DFT results

When triclinic N15 O1 Pd8 (P1) (middle pair) is calculated with hybrid DFT (HSE06), the computed highest occupied to lowest unoccupied eigenvalue gap is 0.000 eV. We ran SOGGA11 on Se_Sb in monoclinic P3 Sb1 Sn2 Zn2 (C2) (1 of 4 replaced) and found that its computed highest occupied to lowest unoccupied eigenvalue gap is 0.000 eV. We ran CAM-B3LYP on Co_Ta in tetragonal O6 Ta2 V1 (P4₂/mnm) (1 of 8 replaced) (remark: not the ground state) and found that its computed highest occupied to lowest unoccupied eigenvalue gap is 4.301 eV, its total spin magnetic moment of the cell is 12 Bohr magnetons and its maximum atom-resolved spin moment is 2.681 Bohr magnetons. When Al_Mg in orthorhombic Mg1 O3 V1 (Cmcm) (1 of 6 replaced) is calculated with hybrid DFT (HSE06), the computed highest occupied to lowest unoccupied eigenvalue gap is 1.765 eV, the total spin magnetic moment of the cell is 7 Bohr magnetons and the maximum atom-resolved spin moment is 1.516 Bohr magnetons. We ran DD-RSH-CAM on Ge substituting for N in Sn2CN2O (Pccn) (1 in 16) and found that its computed highest occupied to lowest unoccupied eigenvalue gap is 1.028 eV, its total spin magnetic moment of the cell is 1 Bohr magnetons and its maximum atom-resolved spin moment is 0.097 Bohr magnetons. We ran DFT (r2SCAN) on Sc substituting for Cr in C40 CrSi2 (P6222) (1 in 9) and found that its computed highest occupied to lowest unoccupied eigenvalue gap is 0.000 eV. We ran hybrid DFT (HSE06) on a neutral Te vacancy (next to 4 Zn) in Cd4Zn4S5Te3 (P3m1) (48-atom cell) and found that its computed highest occupied to lowest unoccupied eigenvalue gap is 0.425 eV, its total spin magnetic moment of the cell is 0.006 Bohr magnetons and its maximum atom-resolved spin moment is 0.000 Bohr magnetons. We ran LMBJ on Sn_As (site 1 of 3) in orthorhombic Al6 As5 P1 (C222) (1 of 10 replaced) and found that its computed highest occupied to lowest unoccupied eigenvalue gap is 0.000 eV. When B_O in cubic MgO₂ (B doping level: 12.5%) is calculated with vdW-DF-cx, the computed highest occupied to lowest unoccupied eigenvalue gap is 0.355 eV. We ran optB88-vdW on neutral V_Al in orthorhombic Al2 Sr1 Te4 (Cccm) (28-atom host supercell) and found that its computed highest occupied to lowest unoccupied eigenvalue gap is 0.000 eV. We ran hybrid DFT (HSE06) on neutral Sb_In (site 2 of 3) in monoclinic Al4 Ga1 In3 Sb8 (Pm) (32-atom host supercell) and found that its computed highest occupied to lowest unoccupied eigenvalue gap is 0.000 eV. When Te_P in tetragonal In3 N1 P2 (I-4m2) (1 of 10 replaced) is calculated with r2SCAN+rVV10, the computed highest occupied to lowest unoccupied eigenvalue gap is 0.000 eV. We ran hybrid DFT (HSE06) on neutral Asᵢ in monoclinic Al5 As6 Ga1 (P2) (24-atom host supercell) and found that its computed highest occupied to lowest unoccupied eigenvalue gap is 0.000 eV. We ran CAM-B3LYP on Zn_Au in monoclinic Au1 La1 O3 (P2₁/m) (1 of 6 replaced) and found that its computed highest occupied to lowest unoccupied eigenvalue gap is 3.884 eV, its total spin magnetic moment of the cell is 1 Bohr magnetons and its maximum atom-resolved spin moment is 0.256 Bohr magnetons. We ran LAK on neutral V_Ca (site 2 of 3) in monoclinic As4 Ca5 P4 (C2/m) (26-atom host supercell) (remark: doubtful) and found that its computed highest occupied to lowest unoccupied eigenvalue gap is 0.303 eV. We ran SCAN+rVV10 on neutral Ga_As in monoclinic As1 Ga1 Na1 (C2/m) (36-atom host supercell) and found that its computed highest occupied to lowest unoccupied eigenvalue gap is 0.000 eV. When Sb_Te in trigonal Mo3 S3 Se2 Te1 (P3m1) (1 of 4 replaced) is calculated with HSE06+D3(BJ), the computed highest occupied to lowest unoccupied eigenvalue gap is 0.000 eV. When a neutral Pb-on-Se antisite (site 4 of 4) in MgPb2Se3 (P-3m1) (48-atom cell) is calculated with hybrid DFT (HSE06) (remark: doubtful: the moment doesn't fit the electron count, so bands are partly filled on this k-mesh), the computed highest occupied to lowest unoccupied eigenvalue gap is 0.000 eV, the total spin magnetic moment of the cell is 2.498 Bohr magnetons and the maximum atom-resolved spin moment is 0.563 Bohr magnetons. We ran hybrid DFT (HSE06) on Mo_Sn in orthorhombic S4 Sn1 Zr1 (Pmn2₁) (1 of 4 replaced) (remark: doubtful: the run may have ended in a false, metastable or unconverged electronic or spin state) and found that its computed highest occupied to lowest unoccupied eigenvalue gap is 0.000 eV, its total spin magnetic moment of the cell is 0.500 Bohr magnetons and its maximum atom-resolved spin moment is 0.594 Bohr magnetons. When Sb substituting for Sn in In2SnS (I-42d) (1 in 8) is calculated with hybrid DFT (HSE06), the computed highest occupied to lowest unoccupied eigenvalue gap is 0.000 eV. We ran DD-RSH-CAM on Nb_Ba (site 1 of 3) in hexagonal perovskite Ba₅Ta₄O₁₅ (1 of 5 replaced) and found that its computed highest occupied to lowest unoccupied eigenvalue gap is 2.506 eV, its total spin magnetic moment of the cell is 1 Bohr magnetons and its maximum atom-resolved spin moment is 0.726 Bohr magnetons. We ran DFT (r2SCAN) on In_Sn in trigonal Ge1 Sn1 Sr1 (P3m1) (1 of 9 replaced) and found that its computed highest occupied to lowest unoccupied eigenvalue gap is 0.000 eV. We ran DFT-PBEsol on Rh_Pd in tetragonal Ca2 H4 Pd1 (I4/mmm) (1 of 5 replaced) (remark: doubtful: the moment doesn't fit the electron count, so bands are partly filled on this k-mesh) and found that its computed highest occupied to lowest unoccupied eigenvalue gap is 0.000 eV. When Ge substituting for Se in beta-GaSe (P63/mmc) (1 in 16) is calculated with rVV10, the computed highest occupied to lowest unoccupied eigenvalue gap is 0.000 eV.